| Compound | Space group | System | Theory | Remark | Result |
|---|---|---|---|---|---|
| InAlS2Se | Cmc21 | - | MACE-MPA-0+D3(BJ) (machine-learned potential) | - | volume per atom 23 Å^3/atom |
| cobalt(II) telluride | P4/nmm | Au dopant on a Co site (Au(Co)), 1 in 16 | vdW-DF-cx | - | electronic density of states near the Fermi level (within about 0.4 eV) 1.001 states/eV per atom |
| Ti2CoIn | C2/m | - | BEEF-vdW | doubtful: it includes the strain energy of another functional's geometry | formation energy from the elements -0.2 eV per atom |
| WCr2 | - | (001)-oriented slab, about 13 Å thick, with V for the outermost Cr | r2SCAN+SOC | doubtful | vacuum work function 3.6 eV |
| Pb5Cd2Se2Te5 | Cm | Sb dopant on a Te site (Sb(Te)) (site 2 of 5), 1 in 15 | rev-vdW-DF2 | doubtful: it includes the strain energy of another functional's geometry | energy of substitution 1.2 eV |
| Co2Ni | I4/mmm | - | PET-OMat-S (machine-learned potential) | - | elastic tensor component C44 139.2 GPa; polycrystalline Poisson's ratio ν (Hill average) 0.268; longitudinal wave velocity of the polycrystalline aggregate 5.771 km/s; transverse acoustic velocity v_T in polycrystalline form 3.248 km/s; elastic Debye temperature θ_D 486.6 K |
| SrHgPb | Cmc21 | Ta substituting for Sr, 1 in 8 | TM | - | electronic density of states near the Fermi level (within about 0.4 eV) 0.426 states/eV per atom |
| NbMoCo5Al | Amm2 | - | PBEsol | - | volume per atom 12 Å^3/atom |
| Cu2HgSiSe2Te2 | Fmm2 | - | r2SCAN+D3(BJ) | doubtful: the gap is so narrow that the bands may be crossed or inverted | calculated band-gap energy 0.1 eV |
| Zr2PtSi2 | Immm | (100) face, 5.7 Å film | HSE12 | - | electronic density of states near the Fermi level (within about 0.2 eV) 0.439 states/eV per atom |
| Sr2AuGe3 | Fmmm | Zn dopant on a Ge site (Zn(Ge)) (site 2 of 2), 1 in 12 | PBEsol | - | energy of substitution 0.5 eV |
| ordered In0.5Al0.5P0.75As0.25 | Cm | neutral Al vacancy defect (Vac(Al)) (next to 1 As and 3 P), 32-atom cell, from the pure elements | r2SCAN+rVV10 | doubtful: it includes the strain energy of another functional's geometry | E_f 3.8 eV |
| SrTaIr | P4/nmm | (100) face, 4.5 Å film | PET-MAD-S 1.6 (machine-learned potential) | - | surface formation energy 1.3 J/m2 |
| BeCN2 | I-4m2 | (100) face, 5.9 Å film | HISS | - | calculated direct gap E_g,dir 6.138 eV |
| K6O2Se | P-31m | - | MACE-MPA-0 (machine-learned potential) | - | formation energy from the elements -1.1 eV per atom |
| PbHgSSe | P3m1 | - | PET-MAD-S 1.6 (machine-learned potential) | - | elastic tensor component C44 9.53 GPa; polycrystalline Poisson's ratio ν (Hill average) 0.370 |
| ordered In0.5Ga0.5Se | C2/m | - | r2SCAN+D3(BJ) | - | calculated direct gap E_g,dir 1.061 eV |
| γ′-TaCo3 | - | Ca dopant on a Ta site (Ca(Ta)), 1 in 8 | SCAN+rVV10 | - | electronic density of states near the Fermi level (within about 0.4 eV) 0.872 states/eV per atom |
| zinc-blende aluminum arsenide | F-43m | Sn dopant on an Al site (Sn(Al)), 1 in 16 | r²SCAN | - | cell parameter a 5.710 Å; mean distance between the dopant and its 4 nearest neighbours 2.672 Å; relative variation of the volume per atom 1.802 % |
| MgNi5AsP | C2/c | - | PBEsol | - | electronic density of states near the Fermi level (within about 0.4 eV) 0.593 states/eV per atom; maximum zone-centre vibrational frequency of the computational cell 441.7 1/cm; MgNi5P2–MgNi5As2 mixing energy (Immm endmembers as reference) 5.722 meV atom⁻¹ |
| ScAg5 | F-43m | - | PET-MAD-S 1.6 (machine-learned potential) | - | polycrystalline Poisson's ratio ν (Hill average) 0.353; longitudinal wave velocity of the polycrystalline aggregate 3.669 km/s; transverse acoustic velocity v_T in polycrystalline form 1.747 km/s; elastic Debye temperature θ_D 220.1 K |
| K2BF6 | Cm | - | PBEsol | - | electronic density of states near the Fermi level (within about 0.2 eV) 0.424 states/eV per atom |
| PtAu3 | R-3m | (11-20) face, 8.5 Å film | PET-OMat-S (machine-learned potential) | - | surface formation energy 1.1 J/m2 |
| vanadyl dibromide | Immm | - | r2SCAN+D3(BJ) | - | volume per atom 21 Å^3/atom |